hexagonal CaAu₆Al₄ (P6̄m2, no. 187) | r2SCAN | magnetic moment per atom: 0.00 μ_B/atom
orthorhombic La₃GaSe₂ (Fddd, no. 70) | r²SCAN+rVV10 | magnetic moment per atom: 0.00 μ_B/atom
orthorhombic CaPtSb (Pnma, no. 62) | r²SCAN+rVV10 | magnetic moment per atom: 0.00 μ_B/atom
GaGeSe (R-3m) | HSEsol | magnetic moment per atom: 0.00 μ_B/atom
monoclinic Y₅S₇ (C2/m, no. 12) | r²SCAN+rVV10 | magnetic moment per atom: 0.00 μ_B/atom
Ca35NbN12Te18 (P1) | r²SCAN+rVV10 (remark: the magnetic order is undecided) | magnetic moment per atom: 0.05 μ_B/atom
monoclinic Bi₃SbTe₆ (Cm, no. 8) | r²SCAN+D4 | magnetic moment per atom: 0.00 μ_B/atom
Ca3Au4In7 (C2/m) | r2SCAN | magnetic moment per atom: 0.00 μ_B/atom
hexagonal LaRh₆Ge₃Si (P6̄m2, no. 187) | r2SCAN | magnetic moment per atom: 0.00 μ_B/atom
Sr3Ag3In8 (Immm) | r²SCAN+rVV10 | magnetic moment per atom: 0.00 μ_B/atom
orthorhombic Ba₈Sr₂₃IrO₃₂ (Pmmm, no. 47) | PBE0 (remark: the magnetic order is undecided) | magnetic moment per atom: 0.05 μ_B/atom
hexagonal Sr₇Au₃ (P6₃mc, no. 186) | r2SCAN | magnetic moment per atom: 0.00 μ_B/atom
cubic Mg₃NF₃ (Pm3̄m, no. 221) | r²SCAN+rVV10 | magnetic moment per atom: 0.00 μ_B/atom
monoclinic Ag₂CdSnSeS₃ (Pc, no. 7) | r²SCAN+rVV10 | magnetic moment per atom: 0.00 μ_B/atom
monoclinic ErTiO₃Cl (C2/m, no. 12) | r2SCAN (remark: 4f moments left out) | magnetic moment per atom: 0.00 μ_B/atom
tetragonal Ti₃PdZn₂ (P4mm, no. 99) | r²SCAN+rVV10 (remark: the magnetic order is undecided) | magnetic moment per atom: 0.04 μ_B/atom
AgHf14ZrO32 (P1) | r2SCAN (remark: the magnetic order is undecided) | magnetic moment per atom: 0.02 μ_B/atom
tetragonal ScZr₂In (P4/mmm, no. 123) | PBEsol | magnetic moment per atom: 0.00 μ_B/atom
Nb2O3 (P6322) | r2SCAN | magnetic moment per atom: 0.00 μ_B/atom
cubic Mg₆VO₈ (Fm3̄m, no. 225) | r²SCANh | magnetic moment per atom: 0.00 μ_B/atom
tetragonal Th₂Al (I4/mcm, no. 140) | r2SCAN | magnetic moment per atom: 0.00 μ_B/atom
orthorhombic GdTe₃ (Cmcm, no. 63) | optB88-vdW (remark: the magnetic order is undecided) | magnetic moment per atom: 0.00 μ_B/atom
orthorhombic TcP₃ (Pnma, no. 62) | r²SCAN+rVV10 | magnetic moment per atom: 0.00 μ_B/atom
cubic Pr₃Sn (Pm3̄m, no. 221) | r2SCAN (remark: 4f moments left out) | magnetic moment per atom: 0.00 μ_B/atom
AgCo2Te4 (Fd-3m) | r2SCAN | magnetic moment per atom: 0.00 μ_B/atom
orthorhombic HgZnAsBr (Pmma, no. 51) | r2SCAN | magnetic moment per atom: 0.00 μ_B/atom
Zn2In2Se5 (R3m) | r²SCAN+rVV10 | magnetic moment per atom: 0.00 μ_B/atom
Mg2MnNb2O8 (C2/c) | r²SCAN+U | magnetic moment per atom: 0.00 μ_B/atom
orthorhombic AgZnGaTe₃ (C222₁, no. 20) | r2SCAN | magnetic moment per atom: 0.00 μ_B/atom
orthorhombic YCoO₃ (Pnma, no. 62) | r²SCAN+U | magnetic moment per atom: 0.00 μ_B/atom
Bi8Zn16V7SbO48 (P1) | r2SCAN | magnetic moment per atom: 0.00 μ_B/atom
HfCo3Si2 (Pmmn) | r2SCAN (remark: the magnetic order is undecided) | magnetic moment per atom: 0.00 μ_B/atom